formula; symmetry; case; functional; result
SrZnCl4 (001) surface; I41/a, No. 88; 7.1 Å slab; HSE06; surface formation energy 0.2 J/m²
Cd3Zn2S2Se3; Cm, No. 8; iodine on the selenium site (next to 1 Cd and 3 Zn), 1-in-9 replacement; r2SCAN; "lattice parameter along the a axis 7.224 Å; unit-cell parameter b 4.165 Å; length of lattice vector c 17.34 Å; doped-site bond distance d_avg, averaged over the 4 nearest neighbours 2.927 Å; per-atom volume change ΔV/V0 3.581 %"
Mn3Fe8Si5; Pm-3m, No. 221; -; optPBE-vdW; "average DOS within approximately ±0.4 eV of the Fermi level 0.667 states/eV per atom; spin polarization near the Fermi level 79.82 %; largest local spin magnetic moment μ_spin 2.518 Bohr magnetons"
Ga5Al3P6As2; Cm; Si substituting for P (site 4 of 6), 1 in 12; PBEsol; substitution energy 1.7 eV